When MoW$_{2}$O$_{9}$ (molybdenum tungsten oxide) in No. 164 is calculated with PET-OMAD-S (machine-learned potential) (remark: doubtful: the cell and its end members may not have kept one structure), the enthalpy of mixing ΔH$_{mix}$ from the Pm-3m end members WO$_{3}$ and MoO$_{3}$ is 1.283 meV/atom.
When ordered Mo$_{0.75}$W$_{0.25}$O$_{3}$ in No. 229 is calculated with RPBE (remark: doubtful: it includes the strain energy of another functional's geometry), the enthalpy of mixing ΔH$_{mix}$ from the Pm-3m end members WO$_{3}$ and MoO$_{3}$ is 1.174 meV/atom.